Calculations on Pt$_3$MnLa$_2$As$_4$ (P$\bar{4}$m2) with r²SCAN (remark: not the ground state) yield a density of states within about 0.4 eV of the Fermi level of 0.362 states/eV per atom, a spin polarisation near the Fermi level of -19.15 % and a largest spin moment on one atom of 3.873 μB. Calculations on the (001) surface of Rb (I4/mmm) (16.0 Å film) with r²SCAN yield a work function of 2.06 eV. When Rb (bcc, Im-3m) is measured, the work function is 2.261 eV (298 K). Calculations on As$_\text{i}^{0}$ in Ga$_5$InAs$_5$Sb (Pm) (24-atom cell) with r²SCAN yield a largest shift of a host atom of 1.371 Å. Calculations on a (010)-oriented SnZnAsSb surface (Cc) (12.9 Å film) with r²SCAN yield an ionization energy of 4.86 eV.